Calculated properties

formula	space group	case	theory	result
cubic InTi3O	No. 221	(221) face	r²SCAN	surface energy σ 1.60 J m-2
tetragonal Ga2FeN3	No. 119	-	r²SCAN	average volume per atom 11.3 Å^3/atom
orthorhombic Bi4GeO7Te	No. 26	-	r²SCAN	bulk modulus B0 61 GPa
Ta2AgB3	Pmmn	-	r2SCAN+rVV10, with independent particles	imaginary part of the film's refractive index at 193 nm 1.97; film n at 193 nm 1.99; film thickness required to reach an optical density of 3 at 193 nm 54 nm